First-principles data

Within r2SCAN, Ir₆O₃₆TlY₁₇ [P1] is found to have a bulk elastic modulus of 133 GPa. Ba₂F₂₀RuZr₃ [P1] was studied in r2SCAN, where its bulk elastic modulus equals 37 GPa. NaYAu2 [Fm-3m] (no spin) was studied in r2SCAN, where its bulk elastic modulus equals 71 GPa. BiO₄Zr [P-1] was studied in r2SCAN, where its bulk elastic modulus equals 125 GPa. Ag₈F₄₈MoV₇ [P-1] was studied in r2SCAN, where its bulk elastic modulus equals 17 GPa. Within r2SCAN, B₂₄HgTi₁₁ [R-3m] is found to have a bulk elastic modulus of 247 GPa. Within r²SCAN+rVV10, GaS₄Y₆ [Cmcm] is found to have a bulk elastic modulus of 86 GPa. HfTi5C4 [C2/m] was studied in PBEsol, where its bulk elastic modulus equals 183 GPa. SiP [P63/mmc] was studied in r²SCAN+rVV10, where its bulk elastic modulus equals 42 GPa. Zr3Ga [P42/n] was studied in r2SCAN, where its bulk elastic modulus equals 103 GPa. Pt2MnAl [I4/mmm] was studied in r2SCAN, where its bulk elastic modulus equals 197 GPa. Within r2SCAN, GdInMg [P-62m] is found to have a bulk elastic modulus of 56 GPa.